In$_{2}$GaAl$_{4}$P$_{7}$ (space group Cm, monoclinic), neutral $\mathrm{Ga_{Al}}$ (site 3 of 4), 28-atom cell, from the pure elements
functional: MACE-MPA-0 (machine-learned potential)
formation energy: 0.42 eV

Pt$_{3}$Pd$_{13}$ (space group Amm2, orthorhombic), neutral $\mathrm{V_{Pd}}$ (site 7 of 7), 32-atom cell
functional: HISS
density of states within about 0.4 eV of the Fermi energy: 1.001 states/eV per atom

BaIn$_{3}$Bi$_{2}$ (space group C2/m, monoclinic), (110) facet, 10.6 Å film
functional: r²SCAN+SOC
surface energy γ: 0.34 J/m2

NiSb$_{2}$O$_{6}$ (space group P4$_{2}$/mnm, tetragonal), (100) facet, 4.7 Å film
functional: HSE06
magnetization M: 0.22 μ_B/atom

Sc$_{3}$CoAl$_{3}$Sn$_{2}$ (space group P31m, trigonal), $\mathrm{Cd_{Al}}$, 1 in 9
functional: r²SCAN+SOC
density of states within about 0.4 eV of the Fermi energy: 0.363 states/eV per atom

Ba$_{4}$ZnHgAsP$_{3}$ (space group P1, triclinic)
functional: PBEsol
formation energy from the elements: -0.88 eV/atom

MgZnO$_{2}$ (space group P4/nmm, tetragonal), (100) facet, 7.5 Å film
functional: r2SCAN
CBM depth below vacuum: 3.52 eV

Cd6SnO8 (space group Fm-3m), neutral O interstitial, 30-atom cell, from the pure elements
functional: LDA
remark: doubtful: it includes the strain energy of another functional's geometry
formation energy: 0.89 eV

YTiGe (space group I4/mmm, tetragonal), (100) facet, 8.0 Å film
functional: PBEsol
density of states within about 0.2 eV of the Fermi energy: 1.173 states/eV per atom
near-E$_{F}$ spin polarization: 2.33 %
maximum local spin moment: 0.930 μB

UV$_{2}$O$_{6}$ (space group P$\bar{3}$1m, trigonal), neutral $\mathrm{Kr_{i}}$, 27-atom cell
functional: PBEsol
remark: doubtful
density of states within about 0.4 eV of the Fermi energy: 0.744 states/eV per atom
near-E$_{F}$ spin polarization: 77.40 %

Bi$_{2}$Sb$_{2}$SeTe$_{5}$ (space group Imm2, orthorhombic)
functional: r2SCAN
computed band gap: 0.00 eV

Ca$_{6}$AgGa$_{5}$ (space group Cmmm, orthorhombic), neutral $\mathrm{Ca_{i}}$, 36-atom cell
functional: r2SCAN
maximum host-atom displacement: 3.052 Å

TiNbCN (space group C2/m, monoclinic), (001) facet, 15.5 Å film
functional: HSE06
remark: doubtful: it includes the strain energy of another functional's geometry
surface energy γ: 1.76 J/m2

VMn$_{3}$Se$_{6}$ (space group R3, rhombohedral)
functional: AM05
remark: not the ground state
density of states within about 0.4 eV of the Fermi energy: 0.870 states/eV per atom
near-E$_{F}$ spin polarization: -3.75 %
maximum local spin moment: 3.059 μB

La$_{2}$Pt$_{3}$AuSi$_{4}$ (space group P$\bar{4}$m2, tetragonal), neutral $\mathrm{Pt_{Si}}$ (site 1 of 3), 30-atom cell
functional: PBEsol
density of states within about 0.4 eV of the Fermi energy: 0.506 states/eV per atom

In$_{2}$GaAs$_{2}$Sb (space group Pmm2, orthorhombic), neutral $\mathrm{V_{As}}$ (site 3 of 4), 24-atom cell, from the pure elements
functional: r2SCAN
formation energy: 2.70 eV